Calculated properties

compound	space group	functional	per-atom electron population of the occupied Au(5d) states	centre of gravity of the occupied Au 5d states with respect to the Fermi energy [eV]	per-atom electron population of the occupied Zn(3d) states	centre of gravity of the occupied Zn 3d states with respect to the Fermi energy [eV]
Ca$_{2}$Au$_{6}$Zn$_{9}$ intermetallic	P6/mmm	r2SCAN	9.8	-5.02	10	-7.76